| formula | system | functional | remark | result |
|---|---|---|---|---|
| Co at the coincidence interface of Ir(111) with bcc Ta(110) | one solute atom per 0.77 nm², with Ta strained 0.8% and -1.3% to fit a 6:5 surface-cell match at 19.5° rotation | RPBE | the same calculation in r2SCAN missed its lab check; an idealized interface, with no sites tried inside the Ta; the conductor would break within itself first | change in Griffith work of interfacial separation per solute atom (Rice-Wang, negative if embrittling), solute on the iridium fracture surface -0.13 eV |
| rhodium impurity at the CSL Σ3 (111)[1-10] symmetric tilt boundary in face-centred cubic copper | one impurity atom per 0.66 nm² | PBEsol | only its sign in r2SCAN was checked against measurements | Rice-Wang embrittlement energy per solute atom, signed negative for embrittlers and positive for cohesion enhancers, solute at its lowest-energy site on either fracture surface 0.07 eV |
| Zn at the Σ5 (310)[001] symmetric tilt grain boundary in fcc Ir | one solute atom per 0.94 nm² | PBEsol | only its sign in r2SCAN was checked against measurements | Rice-Wang embrittlement energy per solute atom, signed negative for embrittlers and positive for cohesion enhancers, solute at its lowest-energy site on either fracture surface -1.25 eV |
| interstitial boron at the Σ = 5 (210)[001] symmetrical tilt grain boundary in fluorite-type NiSi2 | one impurity atom per 1.30 nm² | RPBE | not checked against measurements; may depend strongly on the coverage; the cut leaves faces that lie above the crystal's plain ones | Rice-Wang embrittlement energy per solute atom, signed negative for embrittlers and positive for cohesion enhancers, solute at its lowest-energy site on either fracture surface -0.17 eV |
| interstitial boron at the (221)[1-10] Σ9 symmetric tilt grain boundary of CsCl-type RuAl | one impurity atom per 0.80 nm² | RPBE | not checked against measurements; the fracture surfaces are metastable | solute-induced change in the work of separation per solute atom in the Rice-Wang model, solute staying where cleavage leaves it (negative = embrittling) -0.21 eV |
| In at the coincidence interface of Mo(110) with bcc Ta(110) | one solute atom per 0.63 nm², matched at 9:8 surface cells, rotated by 19.5°, Ta strained by 1.1% and 1.1% | r²SCAN | this method missed its lab check; an idealized interface, with no sites tried inside the Ta; an atom of the conductor has entered the other material | change in Griffith work of interfacial separation per solute atom (Rice-Wang, negative if embrittling), solute on the molybdenum fracture surface -2.71 eV; change in work of separation per unit area (solute on the Mo fracture surface) -0.69 J/m^2 |
| Y at the Σ9 (114)[1-10] symmetric tilt grain boundary in bcc Mo | one solute atom per 0.84 nm² | PBEsol | only its sign in r2SCAN was checked against measurements | solute-induced change in the work of separation per solute atom in the Rice-Wang model, solute staying where cleavage leaves it (negative = embrittling) -0.76 eV |
| grain-boundary Cl in bcc W, S3 (112)[1-10] symmetric tilt boundary | one impurity atom per 0.74 nm² | r²SCAN | only its sign was checked against measurements | Rice-Wang embrittlement energy per solute atom, signed negative for embrittlers and positive for cohesion enhancers, solute at its lowest-energy site on either fracture surface -7.10 eV; ΔW_sep (solute at its lowest-energy fracture-surface site) -1.54 J/m^2 |